First-principles data

| crystal | space group | system | method | result |
|---|---|---|---|---|
| CdSn0.25Ge0.75As2 | I-42d | random alloy | r2SCAN+rVV10 | mean nearest neighbour distances (Sn–As) 2.60 Å; mean nearest neighbour distances (Ge–As) 2.44 Å |
| Ir0.746Co0.254 | Fm-3m | random alloy | r2SCAN meta-GGA | mean nearest neighbour distances (Ir–Ir) 2.69 Å; mean nearest neighbour distances (Ir–Co) 2.66 Å; mean nearest neighbour distances (Co–Co) 2.63 Å |
| Hf2Si0.75Ga0.25 | I4/mcm | random alloy | r2SCAN meta-GGA | mean nearest neighbour distances (Hf–Si) 2.80 Å; mean nearest neighbour distances (Hf–Ga) 2.82 Å; mean nearest neighbour distances (Si–Si) 2.59 Å; mean nearest neighbour distances (Si–Ga) 2.60 Å; mean nearest neighbour distances (Ga–Ga) 2.61 Å |
| MoSe1.5Te0.5 | P63/mmc | random alloy | r2SCAN+rVV10 | mean nearest neighbour distances (Mo–Se) 2.53 Å; mean nearest neighbour distances (Mo–Te) 2.71 Å |
| Mo0.629W0.371Se2 | R3m | random alloy | r2SCAN+rVV10 | mean nearest neighbour distances (Mo–Se) 2.53 Å; mean nearest neighbour distances (W–Se) 2.53 Å |
| CoAl0.233Zr0.767 | Pm-3m | random alloy | r2SCAN meta-GGA | mean nearest neighbour distances (Co–Al) 2.69 Å; mean nearest neighbour distances (Co–Zr) 2.72 Å |
| Sc1.8In0.2Ge2O7 | C2/m | random alloy | r2SCAN meta-GGA | mean nearest neighbour distances (Sc–O) 2.13 Å; mean nearest neighbour distances (In–O) 2.19 Å |
| SrGa3.6Al0.4O7 | C2/c | random alloy | r2SCAN meta-GGA | mean nearest neighbour distances (Ga–O) 1.84 Å; mean nearest neighbour distances (Al–O) 1.77 Å |